Simulation summary

| formula | system | method | remark | adsorption energy, with more negative values meaning stronger binding [eV] |
|---|---|---|---|---|
| CH3 adsorbed on a Ru(0001) slab already carrying 1.9 chd per nm² | 1.59 nm² cell, chd: 1,3-cyclohexadiene | RPBE//rev-vdW-DF2 | the same calculation in rev-vdW-DF2 missed its lab check on clean surfaces | -1.56 |